Computed values

With r2SCAN, we obtain for TiTa2Nb in Fm-3m, #225 a volume magnetization μ0M of 0.20 T and a spin polarization at EF of 0.0 %.
With r2SCAN, we obtain for Cu3Cr8SnS16 in R3m, #160 a volume magnetization μ0M of 0.54 T and a spin polarization at EF of 94 %.
With r2SCAN, we obtain for Rb2WMoN4 in I-4, #82 a volume magnetization μ0M of 0.035 T and a spin polarization at EF of -14 %.
Calculations on NaPu3S4 in Cmmm, #65 with r2SCAN yield a volume magnetization μ0M of 1.07 T and a spin polarization at EF of 93 %.
With r2SCAN, we obtain for Rb3CuF7 in P4/mbm a volume magnetization μ0M of 0.007 T.
Calculations on Na3RhF7 in Cm, #8 with r2SCAN yield a volume magnetization μ0M of 0.079 T.
Calculations on Ce2PuN2Se2 in C2/m, #12 with r2SCAN yield a volume magnetization μ0M of 0.46 T and a spin polarization at EF of 100 %.
Calculations on TlAgPuBr6 in P-31c, #163 with r²SCAN+rVV10 yield a volume magnetization μ0M of 0.15 T.